Calculated properties

Q: What does r²SCAN+rVV10 shifted to the HSE06 gap give for C20H12B2Br2 in P21/c?
A: The long-wavelength limit of the optical refractive index n∞ is 2.11, the electronic part of the relative permittivity (εel) is 4.44, the 589 nm refractive index is 2.37, the long-wavelength birefringence is 0.619, the birefringence at a wavelength of 589 nm is 0.936 and the Vd is 3.2.

Q: What does r²SCAN+U shifted to the HSE06 gap give for Na3VBO7P in P21/m?
A: The long-wavelength limit of the optical refractive index n∞ is 1.63, the electronic part of the relative permittivity (εel) is 2.66, the 589 nm refractive index is 1.65, the long-wavelength birefringence is 0.081, the birefringence at a wavelength of 589 nm is 0.091 and the Vd is 44.